compound; case; functional; remark; result
unsupported (-111) nanosheet comprising 5 cationic layers of m-Hf0.5Zr0.5O2 (P21/c); Hf and Zr in alternate planes, with 5 H2O taken up on each face per 44 Å² cell; r2SCAN+rVV10; "not checked against measurements; some molecules are loosely bound and turn easily; sensitive to the arrangement of H"; "percent change in the distance between cation planes 1 and 2 with respect to the bulk (counting from the side with the higher vacuum level) 0.0 %; percent change in the distance between cation planes 2 and 3 with respect to the bulk (counting from the side with the higher vacuum level) 0.3 %"
unsupported 5-cation-layer slab model of the (111) surface of cubic fluorite CeO2 (Fm-3m); with 1 × (O replaced by 2 Cl) on each face per 51 Å² cell; r2SCAN+rVV10; not checked against measurements; "interlayer relaxation between cation layers 1 and 2 relative to the bulk (numbered from the surface, averaged over both faces) -0.4 %; interlayer relaxation between cation layers 2 and 3 relative to the bulk (numbered from the surface, averaged over both faces) 0.1 %"